Computed values

intermetallic Mn₂FeIn (F-43m) by LDA (remark: not the ground state) => average DOS within approximately ±0.2 eV of the Fermi level 1.446 states/eV per atom, mean magnitude of the group velocity on the Fermi surface 1.727 10⁵ m/s, spin polarization near EF -36.83 %, maximum spin magnetic moment on a single atom 3.130 μB
intermetallic WIrTiAl (F-43m) by MS2 => average DOS within approximately ±0.2 eV of the Fermi level 0.896 states/eV per atom, mean magnitude of the group velocity on the Fermi surface 3.328 10⁵ m/s, spin polarization near EF -15.27 %, maximum spin magnetic moment on a single atom 0.933 μB
magnesium silicide (MgSi₂) (R-3m) by r²SCAN => average DOS within approximately ±0.2 eV of the Fermi level 0.244 states/eV per atom, mean magnitude of the group velocity on the Fermi surface 7.672 10⁵ m/s, GH 41.55 GPa, Young's modulus (Voigt–Reuss–Hill average) 104.2 GPa, C11 156.2 GPa, C12 44.42 GPa
tantalum nitride (Ta₄N₃) (I4/mmm), +2.4% uniaxial deformation along [001] by r2SCAN+SOC => average DOS within approximately ±0.2 eV of the Fermi level 0.265 states/eV per atom, strain energy per atom 10.64 meV per atom, applied uniaxial stress (σ > 0 for tension) 11.47 GPa
intermetallic BaLaAu₂Sn₂ (P-3m1), +1% uniaxial deformation along [0001] by LDA => average DOS within approximately ±0.2 eV of the Fermi level 0.648 states/eV per atom
nickel tantalum fluoride (NiTaF₆) (Fm-3m) by r2SCAN+rVV10 => average DOS within approximately ±0.2 eV of the Fermi level 1.459 states/eV per atom, spin polarization near EF -100 %, maximum spin magnetic moment on a single atom 1.471 μB
ScPtZn (I4mm) by PBEsol => average DOS within approximately ±0.2 eV of the Fermi level 0.369 states/eV per atom, mean magnitude of the group velocity on the Fermi surface 4.749 10⁵ m/s, GH 45.53 GPa, Young's modulus (Voigt–Reuss–Hill average) 122.8 GPa, C11 160.8 GPa, C12 132.1 GPa
SrEuCu2As2 (P-3m1), on the lattice of SrCaCu2As2 by PBEsol => average DOS within approximately ±0.2 eV of the Fermi level 0.898 states/eV per atom, spin polarization near EF 92.87 %, maximum spin magnetic moment on a single atom 6.766 μB
HfZrAs2S2 (Imm2) by r2SCAN+SOC => average DOS within approximately ±0.2 eV of the Fermi level 0.167 states/eV per atom
FeB-type TiSi (Pnma), +1.12% shear strain between [100] and [010] by PBEsol => average DOS within approximately ±0.2 eV of the Fermi level 0.298 states/eV per atom, strain energy per atom 0.911 meV per atom, shear component of the stress tensor 1.791 GPa
silver antimonide (AgSb) (P2₁/m) by BLYP => average DOS within approximately ±0.2 eV of the Fermi level 0.382 states/eV per atom, mean magnitude of the group velocity on the Fermi surface 9.707 10⁵ m/s, directionally averaged bare plasma frequency 7.568 eV, (ρλ)_avg over directions 9.611 10⁻¹⁶ Ω m²
intermetallic TiCu₂Al (P4/mmm) by SG4 => average DOS within approximately ±0.2 eV of the Fermi level 0.830 states/eV per atom, mean magnitude of the group velocity on the Fermi surface 3.366 10⁵ m/s
intermetallic CaLaCd₂ (Fm-3m), with the lattice vectors of CaLaRh₂ by PBEsol => average DOS within approximately ±0.2 eV of the Fermi level 0.565 states/eV per atom, mean magnitude of the group velocity on the Fermi surface 5.528 10⁵ m/s, directionally averaged bare plasma frequency 4.857 eV, (ρλ)_avg over directions 12.38 10⁻¹⁶ Ω m²
copper palladium phosphide (CuPdP) (F-43m) by LDA => average DOS within approximately ±0.2 eV of the Fermi level 0.479 states/eV per atom, mean magnitude of the group velocity on the Fermi surface 7.953 10⁵ m/s, directionally averaged bare plasma frequency 7.630 eV, (ρλ)_avg over directions 6.822 10⁻¹⁶ Ω m²
TiO (P-62m) by PBEsol => average DOS within approximately ±0.2 eV of the Fermi level 0.152 states/eV per atom
tantalum vanadium molybdenum selenide (TaV₂MoSe₆) (R3), under 5 GPa pressure by WC (remark: doubtful) => average DOS within approximately ±0.2 eV of the Fermi level 0.566 states/eV per atom, spin polarization near EF 19.46 %, maximum spin magnetic moment on a single atom 1.615 μB